DFT results

1. Mg on Hf's site in a stack of monoclinic HfO2(001) between Ti3AlC(001) electrodes, 2.9 Å from the electrode's outer plane at interface 1, at a site bonded to 6 O, 7.5×10¹³ per cm²: LAK (remark: one site in one model) defect-induced gain in Bader electrons of the electrode -0.34, qB(Mg), the net Bader charge 1.76 e
2. O vacancy in TiN(001)/a-ZrO2/TiN(001), in the a-ZrO2 dielectric, 4.1 Å from the terminating plane of the electrode at interface 1, first shell of 4 Zr, density per area 8.6×10¹³ cm⁻²: LAK (remark: one site in one model; includes another atom's leaving its site; the defect moves or rebonds away from this site) defect-induced gain in Bader electrons of the electrode 0.93
3. Ti_Hf in an MIM capacitor (monoclinic HfO2(010) dielectric, Mo(110) electrodes, 5.6 extra O/nm²), site in the monoclinic-phase HfO2 film with 7 O bonds, 3.2 Å from the electrode's outermost plane at interface 1, 9.4×10¹³ cm⁻²: r²SCAN (remark: one site in one model) defect-induced gain in Bader electrons of the electrode -0.06, nearest-neighbor distance of the Ti atom, to O 1.92 Å, qB(Ti), the net Bader charge 2.31 e
4. interstitial O in a stack of monoclinic HfO2(010) between W(110) electrodes with 5.6 more O per nm², 1.5 Å from the electrode's outer plane at interface 1, 9.4×10¹³ per cm²: LAK (remark: one site in one model) defect-induced gain in Bader electrons of the electrode -1.06, qB(O), the net Bader charge -1.26 e
5. Ti_Hf in an amorphous-HfO2 stack with TiN(001) electrodes on both sides, interface 1, 2.1 Å from the electrode's outermost plane, site bonded to 1 N and 5 O, 8.6×10¹³ /cm²: HSE06 (remark: one site in one model) defect-induced gain in Bader electrons of the electrode -0.45, qB(Ti), the net Bader charge 2.04 e
6. O site occupied by N in a stack of amorphous SiO2 between two TaN(001) contacts with an extra 4.0 O per nm², interface 1, 2.3 Å from the electrode's outermost plane, site bonded to 1 Si and 1 Ta, 8.0×10¹³ /cm²: r²SCAN (remark: one site in one model) defect-induced gain in Bader electrons of the electrode -0.23, nearest-neighbor distance of the N atom, to Si 1.69 Å, qB(N), the net Bader charge -1.68 e
7. O interstitial in a metal–insulator–metal stack of amorphous HfO2 with Ru(0001) electrodes, 2.2 Å from the terminating plane of the electrode at interface 1, density per area 10.5×10¹³ cm⁻²: LAK (remark: one site in one model) defect-induced gain in Bader electrons of the electrode -0.98, qB(O), the net Bader charge -1.33 e
8. Ru on Si's site in a stack of amorphous SiO2 between Ru(0001) electrodes with 1.1 more O per nm², 2.1 Å from the electrode's outer plane at interface 1, at a site bonded to 4 O, 10.5×10¹³ per cm²: r²SCAN (remark: one site in one model; includes another atom's leaving its site) defect-induced gain in Bader electrons of the electrode -0.89, nearest-neighbor distance of the Ru atom, to O 1.93 Å, qB(Ru), the net Bader charge 0.85 e
9. O site occupied by H in a stack of amorphous HfO2 between two TaN(001) contacts with an extra 4.8 O per nm², interface 1, 1.9 Å from the electrode's outermost plane, site bonded to 2 Hf and 1 Ta, 8.0×10¹³ /cm²: PBEsol (remark: one site in one model; the defect moves or rebonds away from this site) defect-induced gain in Bader electrons of the electrode 0.62, qB(H), the net Bader charge -0.47 e
10. Al in place of Hf in a stack of (010) monoclinic HfO2 between (111) Pt electrodes, site in the monoclinic-phase HfO2 film with 7 O bonds, 3.1 Å from the electrode's outermost plane at interface 1, 9.4×10¹³ cm⁻²: PBEsol (remark: one site in one model; the defect moves or rebonds away from this site) defect-induced gain in Bader electrons of the electrode -0.44, qB(Al), the net Bader charge 2.53 e
11. F on O's site in a stack of amorphous Al2O3 between Ru(0001) electrodes, interface 1, 2.4 Å from the electrode's outermost plane, site bonded to 2 Al and 1 Ru, 10.5×10¹³ /cm²: r²SCAN (remark: one site in one model) defect-induced gain in Bader electrons of the electrode 0.52, nearest-neighbor distance of the F atom, to Al 1.8 Å, qB(F), the net Bader charge -0.94 e
12. V_O in Mo(110)/a-Al2O3/Mo(110), in the a-Al2O3 dielectric, 5.4 Å from the terminating plane of the electrode at interface 1, first shell of 2 Al, density per area 8.9×10¹³ cm⁻²: r²SCAN (remark: one site in one model) defect-induced gain in Bader electrons of the electrode 0.48, shortest distance between Al atoms across the vacancy 5.72 Å
13. La on Zr's site in a stack of orthorhombic Hf0.5Zr0.5O2 between W(001) electrodes with 6.0 more O per nm², 2.7 Å from the electrode's outer plane at interface 1, at a site bonded to 7 O, 7.5×10¹³ per cm²: PBEsol (remark: one site in one model) defect-induced gain in Bader electrons of the electrode -0.59, qB(La), the net Bader charge 2.00 e
14. Si_Al in an amorphous-Al2O3 stack with TiN(001) electrodes on both sides, 3.0 Å from the electrode's outer plane at interface 1, at a site bonded to 4 O, 8.6×10¹³ per cm²: HSE06 (remark: one site in one model) defect-induced gain in Bader electrons of the electrode -0.70, qB(Si), the net Bader charge 1.82 e
15. Y_Hf defect in an MIM stack of orthorhombic Hf0.5Zr0.5O2 between TiN(111) electrodes with an excess of 5.6 O/nm², 2.9 Å from the electrode's outer plane at interface 1, at a site bonded to 7 O, 6.3×10¹³ per cm²: r²SCAN (remark: one site in one model) defect-induced gain in Bader electrons of the electrode -0.37, nearest-neighbor distance of the Y atom, to O 2.16 Å, qB(Y), the net Bader charge 2.16 e
16. C on O's site in a stack of amorphous HfO2 and amorphous SiO2 between TiN(001) electrodes with 1.7 more O per nm², 2.1 Å off the electrode's outermost plane at interface 1 (with a-HfO2), site: 2 Hf + 1 Ti, 8.6×10¹³ per cm²: HSE06 (remark: one site in one model) defect-induced gain in Bader electrons of the electrode -0.62, qB(C), the net Bader charge -1.68 e